Calculated properties

[PBEsol] monoclinic Ag4KCsCl4IBr [Pm]: Cs–neighbour distance averaged over the 6 closest atoms = 3.483 Å, K–neighbour distance averaged over the 6 closest atoms = 3.298 Å